## MnPdAs (P4/nmm, #129)
r²SCAN results
maximum on-site magnetic moment: 4.04 Bohr magnetons
Js: 0.96 T
abs(P(EF)): 83 %
min(E_non-FM) − EFM: 60.4 meV per magnetic atom

## CrFeGe3 (P-4c2, #116)
r²SCAN results
maximum on-site magnetic moment: 2.29 Bohr magnetons
Js: 0.32 T
abs(P(EF)): 52 %

## L11 CoPt (R-3m)
GGA-PBE results
maximum on-site magnetic moment: 1.94 Bohr magnetons
Js: 0.92 T
abs(P(EF)): 63 %
min(E_non-FM) − EFM: 96 meV per magnetic atom
measured: CoPt (CuAuI type, P4/mmm): ordered moment 1.6 μB (for Co, atomically ordered); CoPt (L1_0, P4/mmm): saturation magnetisation 1.01 T

## TaVCo (Cmcm)
r²SCAN results
maximum on-site magnetic moment: 0.48 Bohr magnetons
Js: 0.00 T
abs(P(EF)): 0.0 %
min(E_non-FM) − EFM: 0.0 meV per magnetic atom

## Li2Ni3O6 (C2/m)
r²SCAN results
maximum on-site magnetic moment: 1.58 Bohr magnetons
Js: 0.00 T
min(E_non-FM) − EFM: -7 meV per magnetic atom

## K2FeH7 (Imm2, #44)
r²SCAN results
remark: the magnetic order is undecided
maximum on-site magnetic moment: 0.83 Bohr magnetons
Js: 0.00 T
min(E_non-FM) − EFM: 0.0 meV per magnetic atom

## Mn4Si3S (R3)
GGA-PBE results
maximum on-site magnetic moment: 0.63 Bohr magnetons
Js: 0.25 T
abs(P(EF)): 97 %
min(E_non-FM) − EFM: 0.0 meV per magnetic atom

## MnPd3 (P6_3/mmc, #194)
r²SCAN results
maximum on-site magnetic moment: 4.20 Bohr magnetons
Js: 0.98 T
abs(P(EF)): 68 %
min(E_non-FM) − EFM: 11.3 meV per magnetic atom
measured: MnPd3 (long-period Cu3Au-type superlattice, I4/mmm): ordered moment 4.1 μB (powder, for Mn, neutron diffraction)